Calculated properties

cubic Au1 Sn1 Zr6 (Pm$\bar{3}$, cubic) by optB88-vdW -> density of states within about 0.4 eV of the Fermi level 0.882 states/eV per atom
orthorhombic Ir3 O8 Ru1 (Immm, orthorhombic) by r2SCAN+rVV10 -> density of states within about 0.4 eV of the Fermi level 0.451 states/eV per atom, energy of mixing from RuO2 and IrO2 in the P42/mnm structure -8.392 meV/atom
trigonal ordered HfS$_{1.2}$Te$_{0.8}$ (P3m1, trigonal), Se$_{\mathrm{S}}$ (site 2 of 6), 1 in 18 by rev-vdW-DF2 (remark: doubtful: the average over energy may be far from the value at the Fermi level itself, and can even change the other way) -> density of states within about 0.4 eV of the Fermi level 0.276 states/eV per atom
rhombohedral ordered CdS$_{0.8}$Se$_{0.2}$ (R$\bar{3}$m, rhombohedral), V$_{\mathrm{S}}^{×}$ (site 1 of 2), 30-atom cell by DFT (PBEsol) -> density of states within about 0.4 eV of the Fermi level 0.112 states/eV per atom
tetragonal Nb3 Si2 (P4/mbm, tetragonal), Ag$_{\mathrm{Si}}$, 1 in 12 by HSE03 -> density of states within about 0.4 eV of the Fermi level 0.427 states/eV per atom
MnP-type palladium monosilicide, Ti$_{\mathrm{Pd}}$, 1 in 16 by TM -> density of states within about 0.4 eV of the Fermi level 0.346 states/eV per atom
cubic In1 N1 Y3 (Pm$\bar{3}$m, cubic) by r2SCAN+rVV10 -> density of states within about 0.4 eV of the Fermi level 0.395 states/eV per atom
tetragonal Hf1 Rh6 Sc1 (P4/mmm, tetragonal) by DFT (r2SCAN) -> density of states within about 0.4 eV of the Fermi level 0.879 states/eV per atom